rVV10 predicts that InSbGeTe4 in R3m (-1% biaxial strain in the (0001) plane) has a lowest optical phonon at the zone centre (negative if imaginary) of 20.11 cm⁻¹. DFT-LDA predicts that CsYIn2I4Br2 in P1, triclinic has a formation energy of -1.47 eV per atom. DFT (r2SCAN) gives Mo8Si3Ge in P422 a formation energy of -0.22 eV per atom. AM05 predicts that Ta3Nb5AlGaGe2 in P1, triclinic has a volume of 16.7 Å³ per atom. PET-OMat-S (machine-learned potential) gives BaCaCuAl in R3m, rhombohedral a volume of 33.3 Å³ per atom. DD-RSH-CAM predicts that Pb3Nb2O8 in R-3m has a calculated smallest direct gap of 5.093 eV. DFT (r2SCAN) predicts that Sr4N2BrI in R-3m, rhombohedral has a lowest optical phonon at the zone centre (negative if imaginary) of 43.53 cm⁻¹, a mean electronic relative permittivity of 4.774, a long-wavelength refractive index (mean over directions) of 2.185 and a birefringence (extraordinary less ordinary index) of -0.032. DFT-LDA predicts that MgCd3S4 in P3m1, trigonal (+1.5% [0001] uniaxial strain) has a calculated smallest direct gap of 1.327 eV. DFT (r2SCAN) predicts that Sr4AsSbBr2 in P2/m has a mean electron effective mass of 0.35 electron masses. DFT (PBEsol) gives In4AlN5 in Imm2, orthorhombic (+2.4% [010] uniaxial strain) an energy relative to the unstrained cell of 4.245 meV/atom and a uniaxial stress, positive in tension of 3.914 GPa. hybrid DFT (HSE06) predicts that hexagonal InGaO3 in P63/mmc (at 3 GPa) has a calculated band gap of 3.43 eV. As measured, InGaO3 (β-Ga2O3 type, C2/m) at ambient pressure has a band gap of 3.3 eV (approximate). SCAN0 predicts that cinnabar (HgS) in P3221 (+0.8% biaxial strain in the (11-20) plane) has a calculated smallest direct gap of 3.231 eV. When unstrained HgS (hexagonal, P3121) is measured, the band gap is 2.0 eV (300 K). r2SCAN+D3(BJ) gives Hf2NbSe6 in R-3, rhombohedral a lattice constant a of 6.335 Å, a lattice constant c of 18.59 Å, a density of 7.121 g/cm³, a mean distance to the nearest neighbour of 2.628 Å and a mean distance from Hf to its 6 nearest neighbours of 2.656 Å. DFT (r2SCAN) gives Nb4SiC2Sb in P-6m2, hexagonal a resistivity from phonons at 300 K (in the basal plane) of 40.67 μΩ cm, a resistivity from phonons at 300 K (along c) of 39.35 μΩ cm, an electron-phonon coupling constant λ of 0.664 and an electrons' mean free path at 300 K of 3.897 nm. LDA+U gives NdNi4In in F-43m, cubic (keeping the NdNi4Cd lattice) a net magnetic moment of 0.50 μB per atom. SevenNet-0 (machine-learned potential) gives SrMgAlNbO6 in F-43m, cubic (remark: doubtful: the cell and its end members may not have kept one structure) an energy of mixing from Sr2AlNbO6 and Mg2AlNbO6 in the Fm-3m structure of 2.145 meV/atom. DFT (r2SCAN) gives Cd2Zn3S2Te3 in R3m, rhombohedral (remark: doubtful) a lattice thermal conductivity along the c axis at 300 K of 2.090 W/(m K). hybrid DFT (HSE06) predicts that ZrRu2Si in Fm-3m (-3% uniaxial strain along [001]) has a calculated smallest direct gap of 0.670 eV. hybrid DFT (HSE06) predicts that MgZnO2 in Pmmn, orthorhombic ((100)-plane biaxial strain: -1.5%) has a calculated band gap of 4.31 eV. Experimentally, Mg0.5Zn0.5O (alloy) has a band gap of 4.5 eV (film). DFT (r2SCAN) gives CaZrBi2 in R-3m (+1.2% uniaxial strain along [1-100]) a lowest optical phonon at the zone centre (negative if imaginary) of 86.28 cm⁻¹. DFT (r2SCAN) predicts that GaAl4As2Bi3 in I-4m2, tetragonal has a formation energy of -0.16 eV per atom. PBEsol0+SOC gives GeHfO4 in P21/c a calculated smallest direct gap of 5.106 eV. DFT (PBEsol) predicts that La2YScO6 in P-6m2, hexagonal has a static dielectric constant of 21.0. HSE06+D3 predicts that GaCl2I in P-1, triclinic (P = 0.5 GPa) has a lowest optical phonon at the zone centre (negative if imaginary) of 36.31 cm⁻¹.